First-principles data

Within hybrid DFT (HSE06), LaRh2ZnIn2 (space group Cccm) (remark: doubtful: the cell and its end members may not have kept one structure) is found to have an energy of mixing from LaRh2Zn3 and LaRh2In3 in the P6/mmm structure of 4.361 meV/atom.
La2Rh4ZnIn5 (space group Cmmm, no. 65) was studied in HSEsol (remark: doubtful: the cell and its end members may not have kept one structure), where its energy of mixing from LaRh2Zn3 and LaRh2In3 in the P6/mmm structure equals 1.531 meV/atom.